Simulation summary

Task: estimate the r²SCAN and r²SCAN+rVV10 result for In₂SSe₃Zn (space group P1, no. 1).
Answer: max. polar LO freq. 327 1/cm

Q: What does DFT-r2SCAN give for LaO₁₆V₄Y₃ (space group C222, no. 21)?
A: The max. polar LO freq. is 960 1/cm.